First-principles data

(10-10) surface of GaN with one NH2 group bound to each outermost gallium atom and one hydrogen atom to each outermost nitrogen atom, Si atom (in C3H9Si; bonded to 3 C, and to N of the surface) of the adsorbed product of the step N-H* + SiMe3(NMe2) → N-SiMe3* + HNMe2, coverage = 1.01/nm2; r2SCAN+rVV10 (remark: the product may have lower forms); distance from Si to its nearest bonded C neighbour: 1.87 Å; longest Si-C bond distance: 1.89 Å; Si(adsorbate)-N(surface) bond distance: 1.74 Å; Δz above the uppermost heavy atom of the adsorbate-free surface: 1.6 Å
pristine RuAl(110), Si atom (bonded to 3 C and Cl) of intact adsorbed SiMe3Cl, coverage = 1.00/nm2; r2SCAN+rVV10 (remark: at best metastable, as a reacted form is lower); distance from Si to its nearest bonded C neighbour: 1.85 Å; longest Si-C bond distance: 1.86 Å; length of the Si–Cl bond: 2.12 Å; Δz above the uppermost heavy atom of the adsorbate-free surface: 3.9 Å
a-Al2O3 functionalized with OH at 7.2 groups/nm², Si atom (in a molecule with no bond to the surface; bonded to 3 C and Cl) of intact adsorbed SiMe3Cl, coverage = 0.90/nm2; r2SCAN+rVV10 (remark: one small patch, and a learned potential made the glass; the surface is metastable, as it has a lower form; at best metastable, as a reacted form is lower); distance from Si to its nearest bonded C neighbour: 1.84 Å; longest Si-C bond distance: 1.86 Å; length of the Si–Cl bond: 2.12 Å; Δz above the uppermost heavy atom of the adsorbate-free surface: 0.9 Å
Ir(111) (clean surface), Si atom (bonded to 3 C and Cl) of intact adsorbed SiMe3Cl, coverage = 0.98/nm2; r2SCAN+rVV10 (remark: at best metastable, as a reacted form is lower); distance from Si to its nearest bonded C neighbour: 1.85 Å; longest Si-C bond distance: 1.86 Å; length of the Si–Cl bond: 2.14 Å; Δz above the uppermost heavy atom of the adsorbate-free surface: 3.9 Å
Mo(110)-(2×1)-O (θ = 1/2, 3-fold hollow sites), Si atom (in C3H9Si; bonded to 3 C, and to O of the surface) of reacted SiMe3(OEt) (split into C3H9Si (on O) and C2H5O (on Mo)), coverage = 0.89/nm2; r2SCAN+rVV10 (remark: other products may be lower); distance from Si to its nearest bonded C neighbour: 1.86 Å; longest Si-C bond distance: 1.87 Å; Si(adsorbate)-O(surface) bond distance: 1.71 Å; Δz above the uppermost heavy atom of the adsorbate-free surface: 2.0 Å
α-cristobalite SiO2(101) with 4.9 Q³ silanols/nm², Si atom (in C3H8Si; bonded to 3 C, and to O of the surface) of the adsorbed product of the step O-SiMe3* + H → O-SiMe2(CH2)* + H2 (earlier: SiMe3(NMe2) binds at O-H and loses NMe2 as HNMe2), coverage = 0.61/nm2; r2SCAN+rVV10 (remark: the product may have lower forms); distance from Si to its nearest bonded C neighbour: 1.85 Å; longest Si-C bond distance: 1.86 Å; Si(adsorbate)-O(surface) bond distance: 1.65 Å; Δz above the uppermost heavy atom of the adsorbate-free surface: 1.3 Å
clean Si(100)-p(2×2) with buckled dimers, Si atom (in C3H9Si; bonded to 3 C, and to Si of the surface) of reacted SiMe3(OH) (split into C3H9Si (on Si) and OH (on Si)), coverage = 0.85/nm2; r2SCAN+rVV10 (remark: other products may be lower); distance from Si to its nearest bonded C neighbour: 1.87 Å; longest Si-C bond distance: 1.88 Å; Si–Si(surface) bond distance: 2.35 Å; Δz above the uppermost heavy atom of the adsorbate-free surface: 2.0 Å
amorphous InGaZnO4 with 6.9 OH per nm², Si atom (in C3H9Si; bonded to 3 C, and to O of the surface) of the adsorbed product of the step O-H* + SiMe3(NMe2) → O-SiMe3* + HNMe2, coverage 0.86 per nm²; r2SCAN+rVV10 (remark: one small patch, and a learned potential made the glass; the surface is metastable, as it has a lower form; the product may have lower forms); distance from Si to its nearest bonded C neighbour: 1.86 Å; longest Si-C bond distance: 1.88 Å; Si(adsorbate)-O(surface) bond distance: 1.63 Å; Δz above the uppermost heavy atom of the adsorbate-free surface: 0.8 Å